Calculated properties

Compound; Space group; Case; Theory; Theoretical band-gap energy [eV]
C10H8N6; P21; at 1 GPa; HISS; 5.18